Calculated properties

orthorhombic BaSrNi<sub>2</sub>As<sub>4</sub> (#38) | r2SCAN | interband ε2 (0.5 eV) 49 | interband ε2 (0.75 eV) 35 | interband ε2 (1 eV) 23 | interband ε2 (1.25 eV) 18 | interband ε2 (1.5 eV) 16 | interband ε2 (2 eV) 13
1T-lithium titanium disulfide | r2SCAN | interband ε2 (0.5 eV) 27 | interband ε2 (0.75 eV) 8.6 | interband ε2 (1 eV) 3.3 | interband ε2 (1.25 eV) 1.7 | interband ε2 (1.5 eV) 0.73 | interband ε2 (2 eV) 0.73
Ba4CaInAl5 (P-6m2) | r2SCAN | interband ε2 (0.5 eV) 37 | interband ε2 (0.75 eV) 33 | interband ε2 (1 eV) 32 | interband ε2 (1.25 eV) 29 | interband ε2 (1.5 eV) 16 | interband ε2 (2 eV) 16
cubic DyRuGa<sub>3</sub> (#221) | r2SCAN | interband ε2 (0.5 eV) 43 | interband ε2 (0.75 eV) 24 | interband ε2 (1 eV) 17 | interband ε2 (1.25 eV) 18 | interband ε2 (1.5 eV) 24 | interband ε2 (2 eV) 22
triclinic AuAsSe (#1) | r2SCAN | interband ε2 (0.5 eV) 17 | interband ε2 (0.75 eV) 11 | interband ε2 (1 eV) 6.8 | interband ε2 (1.25 eV) 8.1 | interband ε2 (1.5 eV) 10 | interband ε2 (2 eV) 8.1
trigonal Ba<sub>3</sub>LaTa<sub>2</sub>O<sub>9</sub> (#164) | r2SCAN | interband ε2 (3 eV) 0.16 | interband ε2 (5 eV) 1.1
hexagonal La<sub>2</sub>Ru<sub>2</sub>I (#194) | r2SCAN+rVV10 | interband ε2 (0.5 eV) 13 | interband ε2 (0.75 eV) 19 | interband ε2 (1 eV) 17 | interband ε2 (1.25 eV) 19 | interband ε2 (1.5 eV) 17 | interband ε2 (2 eV) 14
cubic Sr<sub>6</sub>Sn<sub>2</sub>NSe (#225) | r2SCAN+rVV10 | interband ε2 (0.5 eV) 10 | interband ε2 (0.75 eV) 4.5 | interband ε2 (1 eV) 2.1 | interband ε2 (1.25 eV) 0.75 | interband ε2 (1.5 eV) 0.82 | interband ε2 (2 eV) 5.6